Calculated properties

cinnabar-type HgO, substitutional gallium impurity at the mercury site, 1 out of 12 by r2SCAN+D3(BJ) => calculated largest gap near EF 0.851 eV, calculated gap between the highest occupied and lowest unoccupied levels 0.000 eV [observed: undoped HgO (Pnma): band gap = 2.2 eV]
Ga7Te10 (space group R32), substitutional lithium impurity at the tellurium site (site 3 of 5), 1 out of 20 by DFT-HSE06 => calculated largest gap near EF 1.068 eV, calculated gap between the highest occupied and lowest unoccupied levels 0.000 eV
Ag4SiTe6Ti (space group Cm) by DFT-r2SCAN (remark: doubtful: the gap is so narrow that the bands may be inverted) => hole effective mass (harmonic mean over directions) 0.451 m_e
Ge5La8Rh (space group I-4), neutral nitrogen interstitial, supercell size: 28 atoms, reference: pure elements by TM (remark: doubtful: it includes the strain energy of another functional's geometry) => energy of formation -1.76 eV
NiAs-type SnCu (space group P63/mmc) by WC => average DOS within approximately ±0.4 eV of the Fermi level 0.321 states/eV per atom
L10 AlMn, substitutional vanadium impurity at the aluminum site, 1 out of 16 by DFT-PBEsol (remark: doubtful) => average DOS within approximately ±0.4 eV of the Fermi level 0.622 states/eV per atom, spin polarization ratio near the Fermi energy -42.19 %, total spin magnetic moment of the cell 34.21 Bohr magnetons, max. atomic spin moment ms 2.252 Bohr magnetons
L21 AlMnRh2, (1 1 0) surface, film thickness 8.4 Å by DFT (LDA) => total magnetic moment per atom 1.05 μB per atom
BiCs4Cu2Sb (space group Amm2), substitutional magnesium impurity at the copper site, 1 out of 8 by r2SCAN+rVV10 (remark: doubtful) => substitution energy E_sub 0.19 eV
CoPt2Ni2 (space group R3m), (11-20) surface, 7.9 Å film by MACE-MPA-0 (machine-learned potential) => surface formation energy 2.14 J/m2
HfSnS3Se (space group P-1), Cl substituting for S (site 1 of 3), 1 in 12 by HSE06+D3(BJ) => calculated largest gap near EF 0.921 eV, calculated gap between the highest occupied and lowest unoccupied levels 0.000 eV
Co4GaY4 (space group C2/m), (0 1 0) surface, film thickness 4.0 Å by DFT-PBEsol => WF 3.13 eV
CuMg2Sc (space group I4/mmm), (1 0 0) surface, film thickness 6.7 Å by DFT-HSE06 => WF 3.39 eV
ordered CuIn0.5Ga0.5Se2 (space group I-4) by PBEsol+D3(BJ) (remark: doubtful: it includes the strain energy of another functional's geometry) => energy relative to the composition-weighted average of CuInSe2 and CuGaSe2 in their I-42m forms -6.282 meV/atom
SSc2 (space group P63mc), substitutional selenium impurity at the sulfur site, 1 out of 8 by r2SCAN+D3(BJ)-ATM => average DOS within approximately ±0.4 eV of the Fermi level 0.904 states/eV per atom
CSi4Ta2Zr4 (space group C2/m) by DFT-PBEsol => formation energy per atom -0.47 eV/atom
InOSc (space group R-3m) by v2-sregTM => average DOS within approximately ±0.2 eV of the Fermi level 0.343 states/eV per atom
Ir3Mg2Zr (space group Cmmm) by DFT-r2SCAN => average DOS within approximately ±0.4 eV of the Fermi level 0.264 states/eV per atom
Li2HfBr6 (space group P-31m), sheet, 2 layers by HSE06+D3 => calculated bandgap 4.53 eV
PPt5Ti (space group P4/mmm), neutral titanium vacancy defect, 28-atom supercell by BEEF-vdW (remark: doubtful) => average DOS within approximately ±0.4 eV of the Fermi level 0.358 states/eV per atom
Ge8Ni7Pt (space group Cm), substitutional silver impurity at the nickel site (site 4 of 5), 1 out of 14 by optB88-vdW => average DOS within approximately ±0.4 eV of the Fermi level 0.345 states/eV per atom
MoOCl4 (space group I4) by DD-r2SCANH => calculated largest gap near EF 2.927 eV, calculated gap between the highest occupied and lowest unoccupied levels 2.927 eV
ordered Mo0.5W0.5STe (space group P-6m2), substitutional niobium impurity at the molybdenum site, 1 out of 4 by DFT (LDA) (remark: doubtful: it includes the strain energy of another functional's geometry) => substitution energy E_sub -0.46 eV
BaRh2Zn (space group R3m), neutral rhodium antisite on the zinc site, 32-atom supercell by DFT-r2SCAN => average DOS within approximately ±0.4 eV of the Fermi level 0.826 states/eV per atom
CaInMg (space group P4/nmm), (1 0 0) surface, film thickness 4.4 Å by HISS => average DOS within approximately ±0.2 eV of the Fermi level 0.599 states/eV per atom
C2O2Rb (space group P-1), substitutional nitrogen impurity at the carbon site, 1 out of 12 by DFT-PBEsol (remark: doubtful: the cell isn't fully relaxed) => substitution energy E_sub 1.69 eV
Rh2RuTa (space group P4/mmm), neutral ruthenium antisite on the tantalum site, 32-atom supercell by DFT-r2SCAN => average DOS within approximately ±0.4 eV of the Fermi level 0.746 states/eV per atom
B1 MgSe by DFT-HSE06 => a 5.456 Å [observed: a = 5.45 Å (rock-salt, 298 K)]
Cd3S2Se (space group Pmn21) by DFT-PBEsol => calculated largest gap near EF 0.662 eV, calculated gap between the highest occupied and lowest unoccupied levels 0.662 eV
CuGaInO4 (space group Cm) by DFT-PBEsol => average DOS within approximately ±0.4 eV of the Fermi level 0.276 states/eV per atom, spin polarization ratio near the Fermi energy -75.41 %, max. atomic spin moment ms 0.614 Bohr magnetons
Ti2VSn (space group P4/mmm), (110) surface, 11.7 Å film by HSE03 => calculated bandgap 0.00 eV
Mo8Ru (space group I4/mmm), neutral Ru-on-Mo antisite (next to 8 Mo), 27-atom cell by DFT-HSE06 => average DOS within approximately ±0.4 eV of the Fermi level 0.677 states/eV per atom
Co4MoNb (space group P-3m1), (10-10) surface, film thickness 4.0 Å by HSEsol => calculated bandgap 0.00 eV